* thermal ALD, film: NiSi2, starting surface: NiSi2(111), Si-terminated, pulse sequence: Ni(CO)4, Si2Cl6, H2, doses: 10 Pa for 2 s then 100 Pa for 10 s then 100 Pa for 10 s, with 5 s purges: a mean-field microkinetic model on r2SCAN+rVV10//rev-vdW-DF2 (worse than guessing on published processes) (remark: this model missed its lab check; growth from the precursor alone may be false; the model has no sink for the precursor's carbon, so any that stays limits growth; saturation is unsure, as dense layers rebuild the surface; unlimited, CVD-like growth from an endless supply of gas, off the film's composition) net Ni growth per cycle (300 °C) 1.1 atoms/nm², net Si growth per cycle (300 °C) 0.00 atoms/nm², net Ni growth per cycle (400 °C) 4.6 atoms/nm², net Si growth per cycle (400 °C) 0.038 atoms/nm²
* Ni(Me-amd)2/SiH3N(CH3)2 thermal ALD process for NiSi on the Ni/Si-terminated NiSi(111) surface, doses: 10 Pa for 2 s then 100 Pa for 10 s, with 5 s purges, Me-amd: N,N'-dimethylacetamidinate: a mean-field microkinetic model on RPBE//rev-vdW-DF2 (worse than guessing on published processes) (remark: this model missed its lab check; growth from the precursor alone may be false; the precursor already loosens a ligand as it lands; the model has no sink for the precursor's carbon, so any that stays limits growth; saturation is unsure, as dense layers rebuild the surface; self-limited growth, off the film's composition; the amount may depend on the film's assumed reach) net Ni growth per cycle (300 °C) 25 atoms/nm², net Si growth per cycle (300 °C) 15 atoms/nm²